DFT results

| Crystal | Space group | Theory | Average volume per atom [Å3/atom] |
|---|---|---|---|
| CdF12Li6 | R-3, rhombohedral | r2SCAN meta-GGA | 10.6 |
| B2Mn4O25S6 | P-3, trigonal | r2SCAN+U | 12.1 |
| Ni5Sc4Ti | P4/mmm, tetragonal | r2SCAN meta-GGA | 15.2 |
| AsAuMg | P6_3mc, hexagonal | r2SCAN meta-GGA | 22.3 |
| Ba5In5Sr2 | R-3m, rhombohedral | r2SCAN meta-GGA | 40.8 |
| CdCl5InTl2 | Immm, orthorhombic | r2SCAN+rVV10 | 30.4 |
| Ge6Mn7Y4 | Im-3m, cubic | r2SCAN meta-GGA | 18.2 |
| CeNa2NpTe4 | P2/m, monoclinic | r2SCAN+rVV10 | 33.1 |
| CaMg30O32Sr | P4/mmm, tetragonal | r2SCAN meta-GGA | 9.7 |
| CsH2Se2Tl | I4/m, tetragonal | r2SCAN+rVV10 | 25.4 |
| Ga2Mg8Pd | C2/m, monoclinic | r2SCAN meta-GGA | 19.7 |
| C2Ru2Sr | Fddd, orthorhombic | r2SCAN meta-GGA | 14.1 |